Pca2₁ HfO$_2$ with Sc on 3.12% and P on 3.12% of the cation sites, unstressed, disorder represented by a single Hf$_{30}$ScPO$_{64}$ quasirandom cell by r²SCAN+rVV10 => theoretical density 10.093 g/cm³, effective polar vibrational mode frequency 307 cm^-1
V_Si defect in the near-interface region of SiO$_2$-on-Si$_{0.5}$Ge$_{0.5}$(001) with Si$_{0.5}$Ge$_{0.5}$ pseudomorphically strained to Si, 7.9 Å into Si$_{0.5}$Ge$_{0.5}$ from interface 1, local environment 2 Ge + 2 Si by DFT-HSE06 (remark: one site in one model) => net magnetic moment (spin only) in charge state -2 0.00 μB, shortest Si···Si separation across the vacancy, charge state -2 2.72 Å